DFT results

r²SCAN gives an O atom (neighbours Ga at 1.87 Å (which has 4 O), Zn at 1.89 Å (3 O), Zn at 2.06 Å (4 O), Zn at 2.12 Å (4 O); 3.26 Å from the defect) at an O vacancy (charge +2; the missing O was bonded to 2 Ga and 2 Zn; nearest metals Zn at 1.8 Å, Zn at 2.5 Å, Ga at 2.5 Å, Ga at 2.6 Å and Zn at 3.5 Å) in amorphous InGaZnO4 of low density (5.24 g/cm³) (remark: such values missed their lab check; a learned potential made the glass; includes a lasting rearrangement of the glass; the sign means little, as η is near 1) a ¹⁷O C_Q of 2.67 MHz and an electric-field-gradient (EFG) asymmetry η of 0.83.